At the r2SCAN level, a neutral Pd monovacancy (site 3 of 5) in tetragonal Sc3NbPd12 [P4/mmm] (32-atom supercell) shows an avg. 1NN radial relaxation around the defect (+ outward, − inward) of -0.021 Å and a greatest distance moved by any host atom of 0.040 Å.
According to r2SCAN, Ge on the O site (site 2 of 2) in paramelaconite (Cu4O3) (doped with 8.33% germanium) has a unit cell dimension a of 5.911 Å, a lattice constant c of 9.883 Å, a ⟨d⟩ from the doped site to its 4 NNs of 2.267 Å and a change in cell volume per atom of 4.111 %.
According to rMS-RPBEl, the tetragonal ordered Hg0.6Zn0.4Te (100) surface [I-4m2] (8.9 Å thick) has an electron affinity χ of 3.92 eV.
At the HSE06 level, ScCo2C [P6222] shows a near-Fermi-level density of states (DOS, window half-width ≈ 0.4 eV) of 0.465 states/eV per atom.
According to HSE03+SOC, the tetragonal ordered W0.5Mo0.5Al (110) surface [P4mm] (4.6 Å thick) has a calculated Eg of 0.00 eV.
At the r2SCAN level, B substituting for N (4-fold site) in Hf4N5 [I4/m] (1 in 20) shows a ΔE_sub of 4.30 eV.
According to optB88-vdW, a neutral Ta-on-Zr antisite defect in trigonal ZrTaS2Te2 [P3m1] (24-atom supercell) has a near-Fermi-level density of states (DOS, window half-width ≈ 0.4 eV) of 0.536 states/eV per atom.
At the HISS level, a (110) film of WRu3Al2 (about 8 Å thick ({110} on the underlying cubic axes), with Cu for the outermost Al) shows a calculated Eg of 0.00 eV.
According to PET-OMat-S (machine-learned potential), orthorhombic Ca2Ag4SnGe3 [Amm2] has a K0 of 59 GPa.
At the LDA level, Pb on the Si site in tetragonal LaV2Si2C [P4/mmm] (sublattice concentration 1/8) shows a near-Fermi-level density of states (DOS, window half-width ≈ 0.4 eV) of 0.660 states/eV per atom.
According to AM05, Au on the Rh site (site 4 of 4) in trigonal RuRh7Pt4 [P-3m1] (doped with 14.3% gold) has a near-Fermi-level density of states (DOS, window half-width ≈ 0.4 eV) of 1.338 states/eV per atom.
At the PBEsol level, a neutral Rh vacancy (site 2 of 2) in WMoRh2 [Pmm2] (32-atom cell, from the pure elements) shows a defect formation enthalpy ΔHf of 3.58 eV.
At the HSE06 level, a neutral Ta monovacancy (site 4 of 4) in monoclinic Ta4WTe10 [Cm] (45-atom supercell) shows a near-Fermi-level density of states (DOS, window half-width ≈ 0.4 eV) of 0.502 states/eV per atom.
According to LDA, monoclinic In4NP2As [Pm] has a calculated energy gap between occupied and unoccupied states of 0.000 eV.
At the LDA level, the neutral H interstitial in monoclinic MgZrGe2O7 [C2] (33-atom supercell) shows a total magnetization of the cell of 1 μB and a maximum local spin moment of 0.527 μB.
According to r2SCAN, CaRu2As2 [I4/mmm] has a unit cell dimension a of 4.184 Å and a lattice constant c of 10.37 Å.
At the SCAN+rVV10 level, the orthorhombic CsCNSe (100) surface [Pnma] (8.1 Å thick) (remark: doubtful: it includes the strain energy of another functional's geometry) shows a surface energy per unit area of 0.19 J/m².
According to r²SCAN+D3(BJ)-ATM, the tetragonal Zr6PtPd (100) surface [I4/mmm] (4.7 Å thick) has a vacuum work function of 3.82 eV.
According to r2SCAN, P on the O site in spinel GeCu2O4 [I41/amd] (sublattice concentration 1/16) (remark: doubtful: the moment doesn't fit the electron count, so bands are partly filled on this k-mesh) has a total magnetization of the cell of 0.875 μB and a maximum local spin moment of 0.676 μB.
According to EAM (force field), the orthorhombic Fe5Ni6Cu (010) surface [Cmmm] (10.5 Å thick) has a surface energy per unit area of 1.75 J/m².
At the LDA level, the gallium-III (110) surface [I4/mmm] (9.9 Å thick) shows a surface energy per unit area of 0.75 J/m². When Ga (Cmce) is measured, the mean surface energy is 0.77 J/m² (293 K).
According to r2SCAN, the orthorhombic Fe2Co (001) surface [Fmmm] (11.9 Å thick) has a near-Fermi-level density of states (DOS, window half-width ≈ 0.2 eV) of 0.553 states/eV per atom, a spin polarization ratio near the Fermi energy of -53.78 % and a maximum local spin moment of 2.855 μB.
According to PBEsol, the cubic RhCoZnSn (110) surface [F-43m] (8.6 Å thick) has a near-Fermi-level density of states (DOS, window half-width ≈ 0.2 eV) of 0.708 states/eV per atom, a spin polarization ratio near the Fermi energy of -29.06 % and a maximum local spin moment of 0.605 μB.
At the PBEsol level, Mg3Zn3Ga2 [Cmcm] shows a cell volume per atom of 17.8 Å³/atom.
According to HLE17, a neutral Rb monovacancy in cubic rubidium hexachlorotechnetate(IV) [Fm-3m] (36-atom supercell) has a near-Fermi-level density of states (DOS, window half-width ≈ 0.4 eV) of 0.923 states/eV per atom.
According to HSE06, a (10-10)-oriented film of Nb4V2C3 (~9 Å thick ({11-20} of the parent hexagonal lattice), outermost Nb replaced by W) (remark: doubtful) has a vacuum work function of 3.73 eV.
According to HSE06+D3(BJ), NbW3S6Se2 [Imm2] (remark: doubtful) has a near-Fermi-level density of states (DOS, window half-width ≈ 0.4 eV) of 0.191 states/eV per atom.
According to PBEsol, triclinic La18Ir3CoNi2 [P-1] has an enthalpy of formation of -0.19 eV per atom.
At the r2SCAN level, the monoclinic RuFeIr3 (100) surface [C2/m] (9.7 Å thick) (remark: doubtful: it includes the strain energy of another functional's geometry) shows a surface energy per unit area of 2.81 J/m².
According to rMS-RPBEl, monoclinic Zr3Ti2Al3 [C2] (remark: doubtful: it includes the strain energy of another functional's geometry) has a ΔH_mix relative to Ti5Al3 (Fmmm) and Zr5Al3 (Fmmm) of -1.992 meV atom⁻¹.
At the PET-MAD-S 1.6 (machine-learned potential) level, monoclinic In3AlN2As2 [Cm] shows a cell volume per atom of 19.8 Å³/atom.
According to SCAN+rVV10, N on the O site (3-fold site) in orthorhombic SrCu2O3 [Cmmm] (sublattice concentration 1/18) has a near-Fermi-level density of states (DOS, window half-width ≈ 0.4 eV) of 0.321 states/eV per atom.